DFT results

r²SCAN predicts that tetragonal BeGeN2 (I-42d, No. 122) (temperature: 300) has a c-axis κ_lat at 300 K from first-principles Boltzmann transport (r²SCAN) of 88.18 W/mK. r²SCAN predicts that monoclinic CuGaSSe (Cc, No. 9) (temperature: 300) has a c-axis κ_lat at 300 K from first-principles Boltzmann transport (r²SCAN) of 8.22 W/mK. r²SCAN predicts that orthorhombic S2TeZn3 (Imm2, No. 44) (temperature: 300) has a c-axis κ_lat at 300 K from first-principles Boltzmann transport (r²SCAN) of 14.91 W/mK and a lattice thermal conductivity enhancement on isotopic purification at 300 K (r2SCAN) of 7.4 %. r²SCAN predicts that La2Sn2O7 (Fd-3m) (temperature: 300) has a c-axis κ_lat at 300 K from first-principles Boltzmann transport (r²SCAN) of 7.36 W/mK. r²SCAN predicts that monoclinic SSc2Se2 (C2/m, No. 12) has a c-axis κ_lat at 300 K from first-principles Boltzmann transport (r²SCAN) of 3.90 W/mK. r²SCAN gives chalcopyrite MgP2Si (temperature: 300) a c-axis κ_lat at 300 K from first-principles Boltzmann transport (r²SCAN) of 26.06 W/mK. r²SCAN predicts that monoclinic Nb2O6Sc (P21/c, No. 14) (temperature: 300, grain: 50) has a c-axis κ_lat at 300 K from first-principles Boltzmann transport (r²SCAN) of 3.59 W/mK and a r2SCAN lattice thermal conductivity for 50 nm grains normalized to the bulk value at 300 K of 74.1 %. r²SCAN gives orthorhombic Mg3Se4Zn (Pmn21, No. 31) (temperature: 300) a c-axis κ_lat at 300 K from first-principles Boltzmann transport (r²SCAN) of 12.66 W/mK. r²SCAN gives cubic Mg3S4Zn (P-43m, No. 215) a c-axis κ_lat at 300 K from first-principles Boltzmann transport (r²SCAN) of 17.73 W/mK. r2SCAN+rVV10 gives orthorhombic SeTe2Zn3 (Imm2, No. 44) (temperature: 300) a c-axis κ_lat at 300 K from first-principles Boltzmann transport (r²SCAN) of 11.93 W/mK. r²SCAN gives kesterite Ag2S4SiZn (temperature: 300) a c-axis κ_lat at 300 K from first-principles Boltzmann transport (r²SCAN) of 0.60 W/mK. r²SCAN predicts that wolframite-type O4ScTa (temperature: 300) has a c-axis κ_lat at 300 K from first-principles Boltzmann transport (r²SCAN) of 11.87 W/mK. r²SCAN gives 2H-CSi (P63mc, No. 186) (temperature: 300) a c-axis κ_lat at 300 K from first-principles Boltzmann transport (r²SCAN) of 428.65 W/mK. In the lab, CSi (4H, P63mc) shows a thermal conductivity of 345 W/(m K) (single crystal, along c, 300 K, semi-insulating). r²SCAN gives tetragonal Ag2CdGeTe4 (I-4, No. 82) a c-axis κ_lat at 300 K from first-principles Boltzmann transport (r²SCAN) of 1.11 W/mK. r²SCAN predicts that monoclinic GeMg2N4Sn (Pc, No. 7) (temperature: 300) has a c-axis κ_lat at 300 K from first-principles Boltzmann transport (r²SCAN) of 46.17 W/mK. r²SCAN predicts that monoclinic O4SnZr (P2/c, No. 13) (temperature: 300) has a c-axis κ_lat at 300 K from first-principles Boltzmann transport (r²SCAN) of 13.36 W/mK and a lattice thermal conductivity enhancement on isotopic purification at 300 K (r2SCAN) of 1.54 %. r²SCAN gives monoclinic Ag2CdS4Si (Pc, No. 7) (temperature: 300) a c-axis κ_lat at 300 K from first-principles Boltzmann transport (r²SCAN) of 0.56 W/mK. r²SCAN predicts that monoclinic Er2O2Te (C2/c, No. 15) (temperature: 300) has a c-axis κ_lat at 300 K from first-principles Boltzmann transport (r²SCAN) of 7.18 W/mK. r²SCAN gives tetragonal O6Sc2Te (P42/mnm, No. 136) (temperature: 300) a c-axis κ_lat at 300 K from first-principles Boltzmann transport (r²SCAN) of 18.71 W/mK. r²SCAN predicts that trigonal N3Sc2Y (P-3m1, No. 164) (temperature: 300, grain: 1) has a c-axis κ_lat at 300 K from first-principles Boltzmann transport (r²SCAN) of 14.87 W/mK. r²SCAN gives trigonal GeO4Si (P3121, No. 152) (temperature: 300) a c-axis κ_lat at 300 K from first-principles Boltzmann transport (r²SCAN) of 9.23 W/mK. r2SCAN+rVV10 gives tetragonal CdMgTe4Zn2 (I-4, No. 82) (temperature: 300) a c-axis κ_lat at 300 K from first-principles Boltzmann transport (r²SCAN) of 6.53 W/mK. r²SCAN predicts that orthorhombic AlSbTeZn (Pmc21, No. 26) (temperature: 300) has a c-axis κ_lat at 300 K from first-principles Boltzmann transport (r²SCAN) of 11.77 W/mK. r²SCAN predicts that monoclinic Cd3O2S (Cc, No. 9) has a c-axis κ_lat at 300 K from first-principles Boltzmann transport (r²SCAN) of 4.02 W/mK. r²SCAN predicts that Mg2Ge2As3P (C2) has a c-axis κ_lat at 300 K from first-principles Boltzmann transport (r²SCAN) of 13.56 W/mK. r²SCAN gives Ca2TiSnO6 (P21/c) (temperature: 300) a c-axis κ_lat at 300 K from first-principles Boltzmann transport (r²SCAN) of 6.06 W/mK. r2SCAN+rVV10 predicts that MgHg3S4 (I-42m) (temperature: 300) has a c-axis κ_lat at 300 K from first-principles Boltzmann transport (r²SCAN) of 0.37 W/mK. r²SCAN gives Ca2PtO4 (Pbam) (temperature: 300, grain: 20) a c-axis κ_lat at 300 K from first-principles Boltzmann transport (r²SCAN) of 29.96 W/mK. r2SCAN+rVV10 predicts that CuGaTeS (I212121) (temperature: 300) has a c-axis κ_lat at 300 K from first-principles Boltzmann transport (r²SCAN) of 5.46 W/mK. r2SCAN+rVV10 gives monoclinic Li5S4Y (C2/m, No. 12) (temperature: 300) a c-axis κ_lat at 300 K from first-principles Boltzmann transport (r²SCAN) of 1.74 W/mK. r²SCAN gives monoclinic LiO8Sb3 (P21/c, No. 14) (temperature: 300) a c-axis κ_lat at 300 K from first-principles Boltzmann transport (r²SCAN) of 7.06 W/mK. r²SCAN predicts that CdAlSbTe (R3m) (temperature: 300, grain: 2) has a c-axis κ_lat at 300 K from first-principles Boltzmann transport (r²SCAN) of 7.06 W/mK.